Computed values

[r2SCAN+rVV10] 30.1La2O3–49.6HfO2–20.3Al2O3 glass (mol%) (remark: a learned potential made the glass; this method failed its lab check; its conductivities tend to be low): Allen–Feldman κ at 600 K = 0.879 W/mK
[r2SCAN+rVV10] 40.4Al2O3–21.1La2O3–14B2O3–24.6SiO2 glass (mol%) (remark: a learned potential made the glass; this method failed its lab check; its conductivities tend to be low): Allen–Feldman κ at 100 K = 0.390 W/mK, Allen–Feldman κ at 150 K = 0.549 W/mK, Allen–Feldman κ at 200 K = 0.663 W/mK, Allen–Feldman κ at 250 K = 0.744 W/mK, Allen–Feldman κ at 400 K = 0.878 W/mK, Allen–Feldman κ at 500 K = 0.922 W/mK
[r2SCAN+rVV10] amorphous Al67Zr27Nb6 oxide (remark: a learned potential made the glass; this method failed its lab check; its conductivities tend to be low): Allen–Feldman κ at 100 K = 0.482 W/mK, Allen–Feldman κ at 150 K = 0.735 W/mK, Allen–Feldman κ at 200 K = 0.929 W/mK, Allen–Feldman κ at 250 K = 1.07 W/mK, Allen–Feldman κ at 400 K = 1.31 W/mK, Allen–Feldman κ at 500 K = 1.39 W/mK
[r2SCAN+rVV10] 67In2O3–17Ga2O3–16Al2O3 glass (mol%) (remark: a learned potential made the glass; this method failed its lab check; its conductivities tend to be low): Allen–Feldman κ at 600 K = 0.878 W/mK
[r2SCAN+rVV10] 53.9ZnO–33.7MgO–6.7In2O3–5.6Ga2O3 glass (mol%) (remark: a learned potential made the glass; this method failed its lab check; its conductivities tend to be low): Allen–Feldman κ at 100 K = 0.450 W/mK, Allen–Feldman κ at 150 K = 0.599 W/mK, Allen–Feldman κ at 200 K = 0.702 W/mK, Allen–Feldman κ at 250 K = 0.772 W/mK, Allen–Feldman κ at 400 K = 0.878 W/mK, Allen–Feldman κ at 500 K = 0.909 W/mK
[r2SCAN+rVV10] amorphous Ta50La25Nb25 oxide (remark: a learned potential made the glass; this method failed its lab check; its conductivities tend to be low): Allen–Feldman κ at 600 K = 0.774 W/mK
[r2SCAN+rVV10] Si44H35C21 glass (1.864 g/cc) (remark: a learned potential made the glass; the alloy has partly unmixed; this method failed its lab check; its conductivities tend to be low): Allen–Feldman κ at 100 K = 0.254 W/mK, Allen–Feldman κ at 150 K = 0.345 W/mK, Allen–Feldman κ at 200 K = 0.406 W/mK, Allen–Feldman κ at 250 K = 0.449 W/mK, Allen–Feldman κ at 400 K = 0.518 W/mK, Allen–Feldman κ at 500 K = 0.541 W/mK
[r2SCAN+rVV10] Hf0.91Sc0.09O1.212N0.495 glass (remark: a learned potential made the glass; this method failed its lab check; its conductivities tend to be low): Allen–Feldman κ at 600 K = 0.980 W/mK